Calculated properties

TaNb₄VC₃ [P3m1], substitutional Si on the C site (Si(C)) (next to 3 Nb and 3 V), 1 in 12 by DFT (PBEsol) -> energy of substitution 2.57 eV
ordered Mg₀.₅Cd₀.₅In₂O₄ [C2/m], substitutional Ge on the In site (GeIn) (6-fold site), 1 in 8 by HSE06 hybrid DFT -> energy of substitution 0.81 eV
RhZnSb [F-43m], Si substituting for Sb, 1 in 8 by DFT-LDA (remark: doubtful: it includes the strain energy of another functional's geometry) -> energy of substitution -0.06 eV
AuIn₂ [Fm-3m], substitutional Sr on the In site (SrIn), 1 in 16 by SOGGA -> energy of substitution -0.29 eV
NbSn₃S₈, substitutional Sb on the Nb site (SbNb) in a sheet, 1 in 4 by r2SCAN meta-GGA -> energy of substitution 2.17 eV
YScPt₂ [Fm-3m], substitutional Nb on the Sc site (NbSc), 1 in 8 by MACE-MPA-0 (machine-learned potential) -> energy of substitution 2.23 eV
copper barium tin selenide [Ama2], substitutional vanadium on the Sn site, 1 in 4 by DFT (PBEsol) -> energy of substitution -0.18 eV
orthorhombic lanthanum cuprate, substitutional S on the O site (SO) (6-fold site), 1 in 16 by r2SCAN meta-GGA -> energy of substitution 3.45 eV
Pd₃S₈ [R-3], substitutional P on the S site (PS) (4-fold site), 1 in 24 by r2SCAN meta-GGA -> energy of substitution -0.38 eV
SrCa₂Pd₂ [P4/mbm], substitutional Ni on the Pd site (NiPd), 1 in 12 by DFT (PBEsol) -> energy of substitution 1.39 eV
ZrTa₄ [I4/m], substitutional Nb on the Ta site (NbTa), 1 in 20 by r2SCAN meta-GGA -> energy of substitution -0.07 eV
SrPd₆Si₄ [P-6m2], substitutional Pt on the Pd site (PtPd) (12-fold site), 1 in 18 by r2SCAN+SOC (remark: doubtful: it includes the strain energy of another functional's geometry) -> energy of substitution -0.23 eV
Ca₄AlSn₃ [C2/c], substitutional Na on the Ca site (NaCa), 1 in 16 by PET-OMAD-S (machine-learned potential) -> energy of substitution 0.94 eV
γ-InSe [R3m], Y substituting for In (site 1 of 2), 1 in 14 by rVV10 -> energy of substitution -1.86 eV
Ba2Pt6GaGe [R-3m], Rb substituting for Ba, 1 in 6 by BEEF-vdW -> energy of substitution 1.95 eV
CdHg₂S₂Se [C2], substitutional Cl on the Se site (ClSe), 1 in 4 by DFT-LDA (remark: doubtful: it includes the strain energy of another functional's geometry) -> energy of substitution -0.65 eV
Na₂LiTaS₄ [P-42m], substitutional Zr on the Ta site (ZrTa), 1 in 4 by SOGGA -> energy of substitution 1.02 eV
Ca2InGaN2 [P4mm], Yb substituting for Ca (site 1 of 2), 1 in 8 by GAM -> energy of substitution -0.42 eV
scheelite-type strontium molybdate [I4₁/a], substitutional Ta on the Mo site (TaMo), 1 in 4 by HSE06 hybrid DFT (remark: doubtful: it includes the strain energy of another functional's geometry) -> energy of substitution 0.55 eV
Ba₃SiCl₂ [Immm], substitutional S on the Cl site (SCl), 1 in 10 by HSE06 hybrid DFT (remark: doubtful: it includes the strain energy of another functional's geometry) -> energy of substitution 0.26 eV
B2 PdAl, substitutional Sb on the Pd site (SbPd), 1 in 16 by r2SCAN meta-GGA (remark: doubtful) -> energy of substitution 3.64 eV
Hf5S4Se6 [P-1], As substituting for S (site 2 of 2), 1 in 8 by DFT-LDA (remark: doubtful: it includes the strain energy of another functional's geometry) -> energy of substitution 2.58 eV
Mg2Zn5O7 [Imm2], Hg substituting for Zn (site 1 of 3), 1 in 10 by PET-OMat-S (machine-learned potential) -> energy of substitution 2.81 eV
Sc3InC [R-3m], B substituting for C, 1 in 7 by r2SCAN meta-GGA -> energy of substitution 1.85 eV
LaScP [I4/mmm], substitutional Lu on the Sc site (LuSc), 1 in 10 by DFT (PBEsol) -> energy of substitution 0.32 eV
D022 tantalum trialuminide [I4/mmm], substitutional Nb on the Ta site (NbTa), 1 in 9 by r2SCAN+SOC -> energy of substitution -0.48 eV
V₃Cr [P4/mmm], substitutional Mn on the Cr site (Mn(Cr)), 1 in 8 by DFT (PBEsol) -> energy of substitution -0.61 eV
W₂Cr₂CN₃ [P-6m2], substitutional Si on the C site (SiC), 1 in 4 by optB86b-vdW (remark: doubtful: it includes the strain energy of another functional's geometry) -> energy of substitution 1.38 eV
zinc-blende ZnSe, substitutional Te on the Se site (TeSe), 1 in 16 by MACE-MPA-0+D3(BJ) (machine-learned potential) -> energy of substitution 0.79 eV
monoclinic aluminum niobate, substitutional Hf on the Al site (HfAl), 1 in 6 by DFT (PBEsol) -> energy of substitution 0.17 eV
Mg3Sc9O2 [P-3m1], Cu substituting for Mg (site 2 of 2), 1 in 6 by DFT (PBEsol) -> energy of substitution 0.01 eV
W₂MoS₄Se₂ [P-6m2], substitutional Cr on the Mo site (CrMo), 1 in 4 by rVV10 -> energy of substitution 0.62 eV